Calculations on a surface W atom (bonded to O and 10 W, and to N of the adsorbate; 1.0 Å below the adsorbate-free surface's top heavy atom) beside the adsorbed product of the step SiH3(NiPr2) → SiH3* + NiPr2* on 0.5 ML O(3-fold hollow)/W(110)-(2×1) (coverage 0.88 per nm²) with PBEsol ΔSCF on r²SCAN+rVV10 geometries (remark: its lab check passed, but had no case like this; the product may have lower forms) yield a W 4f7/2 binding energy (referenced to the Fermi level, calibrated to one measured line) of 31.69 eV and a binding energy offset of the tungsten 4f7/2 photoemission peak from the substrate's own peak of 0.30 eV.